Calculated properties

formula; space group; functional; remark; result
MnSc2O4; #227; r2SCAN; -; "mass density 4.04 g/cm^3; energy above the convex hull of competing phases 13 meV per atom; E_coh per atom 6.52 eV/atom"
K2Cu(CO3)2; #43; HSE06; -; calculated bandgap 3.92 eV
AgHg2InSe4; #8; r²SCAN+rVV10; -; calculated bandgap 0.00 eV
Er2Tc3Os; #194; PBEsol+DMFT at 600 K with a fixed double counting; 4f levels left out; magnetic-ion share of the DMFT DOS at the gap edge where that share is smaller (0 if gapless or if a wide band sets the gap) 0.00 %
Sc2Mg2Ni; #139; r2SCAN; -; net spin moment 0.00 Bohr magnetons per atom
CuGePSe; #160; r2SCAN; -; "mass density 5.02 g/cm^3; energy above the convex hull of competing phases 24 meV per atom; E_coh per atom 3.62 eV/atom; density of states at the Fermi level 0.12 per eV per atom"
IrB3; #194; r2SCAN; -; K0 299 GPa
Sc4SbS3; #65; r2SCAN; -; "mass density 4.22 g/cm^3; energy above the convex hull of competing phases 79 meV per atom; E_coh per atom 5.24 eV/atom; density of states at the Fermi level 0.48 per eV per atom"
Ta4Fe4Si7(301) slab; #139; r2SCAN; -; surface energy per unit area 2.29 J m⁻²
CaIr3B2; P6/mmm; r2SCAN; -; "−ΔE_rxn for N2 uptake 3.18 eV per molecule; gravimetric N2 uptake in the first step 4.4 %"
ordered Rb1.5Na0.5RuO4; #164; HSE06; -; "band gap narrowing due to parallel spin alignment (HSE06) 0.17 eV; HSE06 band gap in the ferromagnetic state 2.44 eV"
Ba5Y3S8; R-3m; r2SCAN; -; V/N 27.6 Å³/atom